Calculated properties

Q: What does DFT-PBEsol give for Zr2TiGeO8 in Cm ((100) biaxial strain, ε = +3%)?
A: The energy relative to the unstrained cell is 13.83 meV/atom and the mean in-plane stress, positive in tension is 5.487 GPa.

Task: estimate the PET-OMat-S (machine-learned potential) result for Y2Si2O7 in P21/m (-2% uniaxial strain along [100]).
Answer: energy relative to the unstrained cell 1.801 meV/atom and uniaxial stress, positive in tension -2.161 GPa

Q: What does GFN1-xTB (tight binding) give for β-Ga2O3 in C2/m (+1% uniaxial strain along [010])?
A: The energy relative to the unstrained cell is 0.510 meV/atom and the uniaxial stress, positive in tension is 1.494 GPa.

Q: What does DFT (LDA) give for SnSi3Ge4 in Cm ((001) biaxial strain, ε = -0.8%)?
A: The energy relative to the unstrained cell is 1.615 meV/atom and the mean in-plane stress, positive in tension is -1.478 GPa.

Task: estimate the PET-MAD-S 1.6 (machine-learned potential) result for Hf3ZrNb2N6 in P3m1 (-3% biaxial (0001) strain at constant perpendicular cell length).
Answer: energy relative to the unstrained cell 33.94 meV/atom and mean in-plane stress, positive in tension -16.85 GPa

Task: estimate the PET-OMat-S (machine-learned potential) result for Ta3Zr2NbN3 in Cm (+1.5% biaxial strain in the (001) plane).
Answer: energy relative to the unstrained cell 7.222 meV/atom and mean in-plane stress, positive in tension 5.264 GPa

Task: estimate the DFT (LDA) result for Nb2W2Se7Te in Cm ((100) biaxial strain, ε = -1.5%).
Answer: energy relative to the unstrained cell 6.559 meV/atom and mean in-plane stress, positive in tension -3.240 GPa

Task: estimate the MACE-MPA-0+D3(BJ) (machine-learned potential) result for Rb2GeS3 in C2/m ((100) biaxial strain, ε = -0.5%).
Answer: energy relative to the unstrained cell 0.181 meV/atom and mean in-plane stress, positive in tension -0.193 GPa

Task: estimate the r2SCAN+D3(BJ) result for WMoSe2Te2 in P-6m2 (+1.5% biaxial (0001) strain at constant perpendicular cell length).
Answer: energy relative to the unstrained cell 5.899 meV/atom and mean in-plane stress, positive in tension 2.792 GPa

Q: What does Tersoff (force field) give for B3 ZnO ((111) biaxial strain, ε = +2%)?
A: The energy relative to the unstrained cell is 6.501 meV/atom and the mean in-plane stress, positive in tension is 4.420 GPa.

Task: estimate the DFT-PBEsol result for HfZrNb2O8 in Amm2 (+2% biaxial (001) strain at constant perpendicular cell length).
Answer: energy relative to the unstrained cell 15.86 meV/atom and mean in-plane stress, positive in tension 11.92 GPa

Task: estimate the DFT-PBE result for Ba3Ti2SnO9 in P4/mmm (+2.4% biaxial (100) strain at constant perpendicular cell length).
Answer: energy relative to the unstrained cell 15.48 meV/atom and mean in-plane stress, positive in tension 7.509 GPa

Q: What does DFT (LDA) give for Ge2SbScTe5 in P3m1 (+3.6% biaxial (0001) strain at constant perpendicular cell length)?
A: The energy relative to the unstrained cell is 24.27 meV/atom and the mean in-plane stress, positive in tension is 3.566 GPa.

Q: What does EAM (force field) give for Ta3Mo5 in Pmmm (-3% biaxial strain in the (010) plane)?
A: The energy relative to the unstrained cell is 39.67 meV/atom and the mean in-plane stress, positive in tension is -13.67 GPa.

Task: estimate the MACE-MPA-0 (machine-learned potential) result for In2SbAs in P-4m2 (ε = +3% along [001], all other strain components zero).
Answer: energy relative to the unstrained cell 5.225 meV/atom and uniaxial stress, positive in tension 1.680 GPa

Q: What does PET-OMat-S (machine-learned potential) give for Sc5Al3N8 in Pm ((001) biaxial strain, ε = -0.8%)?
A: The energy relative to the unstrained cell is 2.105 meV/atom and the mean in-plane stress, positive in tension is -4.109 GPa.

Task: estimate the DFT-PBEsol result for CdSn4S5 in I4/mmm ((001) biaxial strain, ε = +0.75%).
Answer: energy relative to the unstrained cell 1.022 meV/atom and mean in-plane stress, positive in tension 1.045 GPa

Task: estimate the SevenNet-l3i5 (machine-learned potential) result for γ-TeO2 in P212121 (+2% biaxial strain in the (100) plane, other dimensions held).
Answer: energy relative to the unstrained cell 1.823 meV/atom and mean in-plane stress, positive in tension 0.810 GPa

Task: estimate the rigid-ion Morse (force field) result for high-temperature clinoenstatite (MgSiO3) in C2/c (-2% [010] uniaxial strain).
Answer: energy relative to the unstrained cell 1.205 meV/atom and uniaxial stress, positive in tension -1.711 GPa

Q: What does PBE+D4 give for trigonal Se in P3221 (-0.8% uniaxial strain along [11-20])?
A: The energy relative to the unstrained cell is 0.141 meV/atom and the uniaxial stress, positive in tension is -0.194 GPa.

Task: estimate the GFN1-xTB (tight binding) result for WZ AlAs ((0001) biaxial strain, ε = +1%).
Answer: energy relative to the unstrained cell 1.853 meV/atom and mean in-plane stress, positive in tension 1.338 GPa

Q: What does PET-OMAD-S (machine-learned potential) give for Ge2Si in C2/m ((010) biaxial strain, ε = -0.5%)?
A: The energy relative to the unstrained cell is 0.509 meV/atom and the mean in-plane stress, positive in tension is -0.758 GPa.

Task: estimate the PET-OMat-S (machine-learned potential) result for CsKHfF6 in P3m1 ((0001) biaxial strain, ε = -1.2%).
Answer: energy relative to the unstrained cell 0.696 meV/atom and mean in-plane stress, positive in tension -0.492 GPa

Q: What does DFT-PBE give for wurtzite ZnS in P63mc (+2.4% biaxial strain in the (0001) plane)?
A: The energy relative to the unstrained cell is 9.441 meV/atom and the mean in-plane stress, positive in tension is 3.179 GPa.

Q: What does DFT-PBE give for wurtzite ZnTe in P63mc (-1% [0001] uniaxial strain)?
A: The energy relative to the unstrained cell is 0.623 meV/atom and the uniaxial stress, positive in tension is -0.675 GPa.

Q: What does EAM (force field) give for FePtPdNi in Cmmm (+1.5% biaxial strain in the (001) plane, other dimensions held)?
A: The energy relative to the unstrained cell is 7.502 meV/atom and the mean in-plane stress, positive in tension is 6.037 GPa.

Task: estimate the DFT-PBEsol result for SiGe in Imm2 (-1.5% biaxial strain in the (001) plane).
Answer: energy relative to the unstrained cell 4.794 meV/atom and mean in-plane stress, positive in tension -2.298 GPa

Task: estimate the DFT-PBEsol result for In5P3As2 in Cm (+2.4% [010] uniaxial strain).
Answer: energy relative to the unstrained cell 3.848 meV/atom and uniaxial stress, positive in tension 1.889 GPa

Task: estimate the DFT-PBE result for Sn2SeTe in R-3m (+4.5% [1-100] uniaxial strain).
Answer: energy relative to the unstrained cell 9.593 meV/atom and uniaxial stress, positive in tension 2.281 GPa

Task: estimate the PET-OMAD-S (machine-learned potential) result for Mg3N2O8 in P21/c (+2% [001] uniaxial strain).
Answer: energy relative to the unstrained cell 1.428 meV/atom and uniaxial stress, positive in tension 2.161 GPa

Task: estimate the rev-vdW-DF2 result for ZnPbO2 in P4mm (-2% [100] uniaxial strain).
Answer: energy relative to the unstrained cell 0.148 meV/atom and uniaxial stress, positive in tension -0.164 GPa

Task: estimate the DFT (LDA) result for stishovite (SiO2) in P42/mnm ([100]–[001] shear strain: +1.2%).
Answer: energy relative to the unstrained cell 0.875 meV/atom and shear stress 3.022 GPa